{"formula": "cubic Laves phase V₂Zr", "xc": "r2SCANh", "net magnetic moment [μB per atom]": 0.0}